First-principles data

Compound & Symmetry & System & Theory & Remark & Result \\
\hline
Ti3Fe4P4 & Immm, No. 71 & Ti-site Mn (Mn_Ti) (6-fold site), substitution level 1/9 & DFT-PBEsol & - & density of states within about 0.4 eV of the Fermi level 0.751 states/eV per atom; spin polarisation near the Fermi level 4.94 %; net spin moment of the cell 1.663 μB; largest spin moment on one atom 2.921 μB \\
Cr3W3Os2S8 & P1 & - & r2SCAN+rVV10 & - & density of states within about 0.4 eV of the Fermi level 0.428 states/eV per atom \\
Sc4PdAu2Ga & R-3m, No. 166 & Ga-site In (In_Ga), substitution level 1/4 & rev-vdW-DF2 & - & density of states within about 0.4 eV of the Fermi level 0.788 states/eV per atom \\
TaPd2 & Immm, No. 71 & Pd-site Mn (Mn_Pd), substitution level 1/18 & r2SCAN+rVV10 & - & density of states within about 0.4 eV of the Fermi level 0.575 states/eV per atom; spin polarisation near the Fermi level -5.18 %; net spin moment of the cell 3.863 μB; largest spin moment on one atom 3.882 μB \\
Y6As2PTe3 & P-1, No. 2 & neutral Y vacancy defect (v_Y) (next to 2 As, 1 P and 3 Te), supercell of 36 atoms & DFT (LDA) & - & density of states within about 0.4 eV of the Fermi level 0.320 states/eV per atom \\
SrCu & Pnma, No. 62 & neutral Sr self-interstitial (Sr_i), supercell of 32 atoms & HSE12 & - & density of states within about 0.4 eV of the Fermi level 0.458 states/eV per atom \\
TiCu5 & F-43m, No. 216 & Ti-site Mn (Mn_Ti), substitution level 1/4 & MGGAC & - & density of states within about 0.4 eV of the Fermi level 0.544 states/eV per atom; spin polarisation near the Fermi level -0.71 %; largest spin moment on one atom 4.219 μB \\
cubic perovskite BaNbO3 & Pm-3m, No. 221 & Nb-site La (La_Nb), substitution level 1/7 & optB88-vdW & - & density of states within about 0.4 eV of the Fermi level 0.233 states/eV per atom \\
Ti2NbRh2Cu2Al & Pmm2 & - & DFT-PBEsol & - & density of states within about 0.4 eV of the Fermi level 0.793 states/eV per atom; energy of mixing from Ti3Rh2Cu2Al and Nb3Rh2Cu2Al in the Pmm2 structure 2.244 meV/atom \\
L12 Ni3Fe & - & Fe-site Pd (Pd_Fe), substitution level 1/8 & vdW-DF-cx & - & density of states within about 0.4 eV of the Fermi level 0.952 states/eV per atom; spin polarisation near the Fermi level -52.54 %; net spin moment of the cell 34.09 μB; largest spin moment on one atom 2.899 μB \\
MgAgCuIn & F-43m, No. 216 & In-site Ga (Ga_In), substitution level 1/8 & DFT-HSE06 & - & density of states within about 0.4 eV of the Fermi level 0.179 states/eV per atom \\
Hf3NbTi2C6 & C2/m, No. 12 & neutral Nb-on-Hf antisite (Nb_Hf) (site 1 of 2), supercell of 24 atoms & r2SCAN+SOC & - & density of states within about 0.4 eV of the Fermi level 0.221 states/eV per atom \\
Fe2CoPd & P4/mmm, No. 123 & - & optB88-vdW & - & density of states within about 0.4 eV of the Fermi level 0.893 states/eV per atom; spin polarisation near the Fermi level -62.64 %; largest spin moment on one atom 2.912 μB \\
MgVGaO4 & Imma, No. 74 & neutral Mg vacancy defect (Va_Mg), supercell of 28 atoms & r2SCAN+D3(BJ) & - & density of states within about 0.4 eV of the Fermi level 0.201 states/eV per atom; spin polarisation near the Fermi level 99.98 %; net spin moment of the cell 6 μB; largest spin moment on one atom 1.209 μB \\
Sn7Ge2Si5 & R3m, No. 160 & Ge-site Al (Al_Ge) (next to 1 Si and 3 Sn), substitution level 1/6 & DFT-r2SCAN & - & density of states within about 0.4 eV of the Fermi level 0.102 states/eV per atom \\
TaMoS3Se & R3m, No. 160 & Se-site Te (Te_Se), substitution level 1/4 & rVV10 & - & density of states within about 0.4 eV of the Fermi level 0.397 states/eV per atom \\
Ti5Si3 & I4/mcm, No. 140 & Si-site Ge (Ge_Si) (10-fold site), substitution level 1/12 & rev-vdW-DF2 & - & density of states within about 0.4 eV of the Fermi level 1.062 states/eV per atom \\
SrZnSn2 & P21/m, No. 11 & Zn-site Ga (Ga_Zn), 25% Ga doping & DFT (LDA) & - & density of states within about 0.4 eV of the Fermi level 0.255 states/eV per atom \\
Sr3Mg2 & P4/mbm, No. 127 & Sr-site La (La_Sr) (14-fold site), substitution level 1/24 & r2SCAN+SOC & - & density of states within about 0.4 eV of the Fermi level 1.018 states/eV per atom \\
AuCu7Sn8 & P-3m1, No. 164 & neutral Cu vacancy defect (v_Cu) (site 4 of 4), supercell of 48 atoms & DFT-PBEsol & - & density of states within about 0.4 eV of the Fermi level 0.343 states/eV per atom \\
Mo2Ga2C & P63/mmc, No. 194 & Ga-site Al (Al_Ga), substitution level 1/16 & DFT (LDA) & - & density of states within about 0.4 eV of the Fermi level 0.430 states/eV per atom \\
Mn4CrO8 & C2/m, No. 12 & Mn-site Co (Co_Mn) (site 2 of 3), substitution level 1/8 & DFT-r2SCAN & not the ground state & density of states within about 0.4 eV of the Fermi level 0.120 states/eV per atom; spin polarisation near the Fermi level -5.89 %; net spin moment of the cell 33.77 μB; largest spin moment on one atom 4.206 μB \\
ordered Ti2Ta0.5Nb0.5P & Amm2, No. 38 & - & N12 & - & density of states within about 0.4 eV of the Fermi level 0.732 states/eV per atom; energy of mixing from Ti2TaP and Ti2NbP in the Cmcm structure 0.098 meV/atom \\
EuAl2Ge2 & P-3m1 & - & DFT-r2SCAN & - & density of states within about 0.4 eV of the Fermi level 1.254 states/eV per atom; spin polarisation near the Fermi level 92.19 %; largest spin moment on one atom 6.472 μB \\